DFT results

| Compound | Theory | Remark | Result |
|---|---|---|---|
| R-3c Fe2O3(0001)/F-43m InP(111)B | r²SCAN+rVV10 | - | work per unit area to separate the interface into two free surfaces 1.67 J/m²; closest atomic contact across the interface 2.08 Å; interface dipole potential step ΔV -1.19 eV |
| double-layer ZrI2 | r²SCAN+rVV10 | - | energy per unit area required to separate the layers 0.24 J/m²; ks 8.4 GPa/nm; z_min(upper-layer nuclei) − z_max(lower-layer nuclei) 3.115 Å |
| Fm-3m TiN(100)/F-43m CdSe(100) | r²SCAN+rVV10 | this method failed a lab check: work of separation | work per unit area to separate the interface into two free surfaces 0.84 J/m² |
| P63/mmc SrAgP(0001)/Fm-3m Xe(111) | r²SCAN+rVV10 | - | work per unit area to separate the interface into two free surfaces 0.21 J/m²; closest atomic contact across the interface 3.60 Å |